polar orthorhombic Hf0.5Zr0.5O2 (space group Pca2_1) with 3.12% of the cations replaced by Mg and 6.25% by Ta, cell and ions relaxed to zero stress, single Zr15Hf14Ta2MgO64 SQS cell by LDA => mean static relative permittivity at constant strain 23.1, clamped static relative permittivity along a (long axis) 20.5, εb at fixed strain (static) 25.5, static relative permittivity εr along the polar c-axis at constant strain 23.5
fluorite CaF2, bromine-for-fluorine substitution by r2SCAN => shortest Br–Ca bond length, q = -1 2.62 angstrom, off-center displacement of Br (charge state -1) 0.27 angstrom